We ran MACE-MPA-0 (machine-learned potential) on Pb3Cd2SeTe4 in R-3m and found that its incompressibility is 42 GPa.